First-principles data

When NbMo3 (Immm) is calculated with r2SCAN, the mean atomic volume is 16 Å³ per atom.

When RbBaVSe4 (P21/m) is calculated with PBE, the mean atomic volume is 34 Å³ per atom.

When ScVCrH7 (Cmcm) is calculated with r2SCAN, the mean atomic volume is 7 Å³ per atom.

When CN2S2Cl2 (Fmm2) is calculated with r²SCAN+D4, the mean atomic volume is 22 Å³ per atom.